Computed values

Calculations on In on the Sn site neighboring Al on the Sn site (In(Sn)–Al(Sn)) in rutile tin dioxide with DFT-HSE06 yield a binding energy (Al(Sn)⁰ + In(Sn)⁰ -> (Al(Sn)–In(Sn))⁰, isolated defects minus complex) of 0.61 eV, a binding energy (Al(Sn)⁰ + In(Sn)⁻¹ -> (Al(Sn)–In(Sn))⁻¹, isolated defects minus complex) of 0.34 eV and a binding energy (Al(Sn)⁻¹ + In(Sn)⁻¹ -> (Al(Sn)–In(Sn))⁻², isolated defects minus complex) of -0.33 eV. Calculations on the (0 0 1) surface plane of MgGa2V3O8 [C2/m] (outermost layer Mg, subsurface Ga, from the bulk band edges) with DFT-r2SCAN yield a valence band maximum below the vacuum level of 3.65 eV. With DFT-r2SCAN, we obtain for the (1 0 0) surface plane of Gd2Au2Sn [P4/mbm] (outermost layer a half layer of Sn, subsurface Au) a vacuum work function of 4.18 eV. With r2SCAN+U+rVV10, we obtain for CoPO3F·3H2O [P-1] a cell volume per atom of 8.7 Å3/atom. Calculations on Si on the Hf site neighboring Sc on the Hf site (Si(Hf)–Sc(Hf)) in ordered Hf0.5Zr0.5O2 [Pc] (ordered alloy) with PBE0 (remark: the host may rearrange around Sc_Hf–Si_Hf(+1)) yield a binding energy (Sc(Hf)⁰ + Si(Hf)⁺¹ -> (Sc(Hf)–Si(Hf))⁺¹, isolated defects minus complex) of 0.13 eV. With DFT-r2SCAN, we obtain for the neutral S vacancy (V(S)) in chalcopyrite silver aluminium sulfide (S-rich regime) a formation energy E_f of 3.13 eV. With r2SCAN with HSE06 band edges, we obtain for Li on the Ca site (Li(Ca)) in Ca6HfO8 [Fm-3m] (remark: further charges may be stable) a ZPL (e⁻ capture at q = 0) of 4.70 eV, a d_FC (electron capture, initial charge state 0) of 1.19 eV, a ⟨ħω⟩ (e⁻ capture, initial q = 0) of 50 meV, a S (Huang–Rhys, lower bound) for e⁻ capture at q = 0 of 24.1, a configuration-coordinate crossing-point barrier for electron capture by the 0 charge state of 2.57 eV and an emission peak energy for radiative electron capture in charge state 0 of 3.50 eV. With DFT-HSE06, we obtain for Mg on Cu's site in BiCuW2O8 [P-1] (remark: further charges may be stable) an E(+1/0) - E_VBM of 1.75 eV and an E_CBM - E(+1/0) of 0.60 eV.